Calculated properties

r²SCAN predicts that CuHg2GaS4 [I-4] has a volume of 22.0 Å³/atom.

rVV10 predicts that trigonal TiPtSSe3 [P3m1] (fixed ZrPtSSe3 cell) (remark: without LO-TO splitting) has a highest zone-center phonon of 275 cm-1.

GGA-PBEsol gives tetragonal Ba2HfS4 [I4/mmm] a median energy of the optical transitions of 4.632 eV.

r²SCAN gives orthorhombic Ca2Mg2AsSe2Cl [Imm2] an electron effective mass of 0.25 m_e.

r2SCAN+SOC gives tetragonal BaSrCa2Li [P4/mmm] (fixed BaSrCa2Cu cell) a density of states within about 0.2 eV of the Fermi level of 1.238 states/eV per atom.

HSE predicts that rhombohedral GaAuBi2 [R3m] (pressure: 1.5 GPa) (remark: without LO-TO splitting) has a highest zone-center phonon of 179 cm-1.

PET-OMAD-S (machine-learned potential) gives tetragonal AuIn5 [P4/mmm] (remark: without LO-TO splitting) a highest zone-center phonon of 109 cm-1.

GGA-PBEsol gives orthorhombic LaAuAl [Imm2] a resistivity at 300 K of 48.7 μΩ cm.

GGA-PBEsol predicts that trigonal MgYIr2Ge2 [P-3m1] has a bulk modulus of 127 GPa.

RS-DDH gives monoclinic KBiO2 [C2/c] a computed band gap of 3.50 eV.

PET-MAD-S 1.6 (machine-learned potential) predicts that Cu3Au-type NbIr3 (+2% uniaxial deformation along [110]) has a lowest optical phonon at the zone centre (negative if imaginary) of 112.9 cm⁻¹.

r²SCAN predicts that Ta7Al [Cmmm] (on the lattice of V7Al) has a density of states within about 0.2 eV of the Fermi level of 0.670 states/eV per atom.

HSEsol gives orthorhombic Hf2NbIn [Cmmm] a computed band gap of 0.00 eV.

MS1 gives tetragonal TaV2N3 [P4/mmm] a density of states within about 0.2 eV of the Fermi level of 0.706 states/eV per atom.

GGA-PBEsol gives Al3As2Sb [I-4m2] (+2.25% biaxial strain in the (110) plane) an energy relative to the unstrained cell of 7.258 meV/atom and a mean in-plane stress, positive in tension of 2.040 GPa.

HSE predicts that tetragonal zinc gallium selenide [P-42m] has a lowest optical phonon at the zone centre (negative if imaginary) of 77.54 cm⁻¹.